DFT results

LDA gives In2O3 [Pbcn] (+1.5% biaxial strain in the (001) plane, other dimensions held) (remark: doubtful) a m_h* (harmonic average over directions) of 2.425 m₀.
PBE+D3 predicts that RbBr (rubidium bromide) [#225] (constrained to the KBr lattice) has a m_h* (harmonic average over directions) of 1.226 m₀.
PBEsol predicts that Pb2YNbO6 [Fm-3m] (remark: doubtful) has a m_h* (harmonic average over directions) of 1.468 m₀.
LDA gives AsGa₂AlN₄ [#6] (remark: doubtful) a m_h* (harmonic average over directions) of 0.884 m₀.
optB88-vdW predicts that AlPO₄ (aluminium orthophosphate) [#82] ((001) plane strained biaxially by -2.25%) (remark: doubtful) has a m_h* (harmonic average over directions) of 6.103 m₀.
WC predicts that Y₂InGaO₆ [#146] (at 12 gigapascals) (remark: doubtful) has a m_h* (harmonic average over directions) of 2.357 m₀.
PBEsol predicts that SnGeSi2O8 [Pmmm] has a m_h* (harmonic average over directions) of 1.410 m₀.
PBEsol gives Ba₃Ti₂O₇ [#42] ((001) plane strained biaxially by +2%) (remark: doubtful) a m_h* (harmonic average over directions) of 1.461 m₀ and a strain energy E_s of 8.180 meV/atom.
PBEsol predicts that Si2N2O [Cmc21] has a m_h* (harmonic average over directions) of 2.381 m₀.
PBEsol predicts that ordered Sr₀.₅Ca₀.₅O [#166] (uniaxial strain ∥ [0001]: -1.2%) has a m_h* (harmonic average over directions) of 0.824 m₀.
PBEsol predicts that Zr2TiSiO8 [I-4m2] (remark: doubtful) has a m_h* (harmonic average over directions) of 4.521 m₀.
PBE predicts that alpha-NaS [P-62m] has a m_h* (harmonic average over directions) of 1.072 m₀.
PBE predicts that ordered Sn₀.₅Si₄.₅C [#143] ((0001) plane strained biaxially by +2%) has a m_h* (harmonic average over directions) of 0.347 m₀, a strain energy E_s of 11.06 meV/atom and a mean in-plane stress σ_∥ (positive = tensile) of 4.960 GPa.
LDA predicts that TiSi₂C₃ [#156] has a m_h* (harmonic average over directions) of 0.820 m₀.
GLLB-SC gives InSc₃O₆ [#6] (remark: doubtful) a m_h* (harmonic average over directions) of 1.547 m₀.
GLLB-SC predicts that Ca₂PCl [#156] (remark: doubtful) has a m_h* (harmonic average over directions) of 1.232 m₀.
rev-vdW-DF2 predicts that ordered Si₀.₅Ge₀.₅ [#25] has a m_h* (harmonic average over directions) of 0.135 m₀.
PBE gives SnGe₃Si₂N₈ [#44] ((001) plane strained biaxially by +1%) (remark: doubtful) a m_h* (harmonic average over directions) of 0.972 m₀.
r²SCAN predicts that ZrSiO₄ (zirconium(IV) silicate) [#5] (remark: doubtful) has a m_h* (harmonic average over directions) of 2.376 m₀.
PBEsol predicts that GaScAl2O6 [I-42m] has a m_h* (harmonic average over directions) of 1.330 m₀.
GFN1-xTB (tight binding) gives SnSi₅C₆ [#156] (uniaxial strain ∥ [0001]: +2.4%) a m_h* (harmonic average over directions) of 1.161 m₀, a strain energy E_s of 8.064 meV/atom and an axial stress under uniaxial loading (tensile positive) of 9.193 GPa.
LDA gives Sr₃Si₂As₄ [#15] a m_h* (harmonic average over directions) of 0.347 m₀.
LDA (VWN) predicts that a sheet of PtSe2 (-0.5% uniaxial strain in its plane, at right angles to a shortest lattice vector) has a m_h* (harmonic average over directions) of 3.200 m₀.
r²SCAN predicts that Li₂SnWO₆ [#83] (remark: doubtful) has a m_h* (harmonic average over directions) of 1.667 m₀.